DFT-r2SCAN run on trigonal RuCu₂Al (No. 164), in the AgCu₂Al lattice finished: ρ0 × λ (∥ c) = 11.24 10⁻¹⁶ Ω m²
PET-OMat-S (machine-learned potential) run on cubic Mo₃Ag (No. 221) finished: lowest zone-centre optic mode frequency (negative when imaginary) = 127.3 1/cm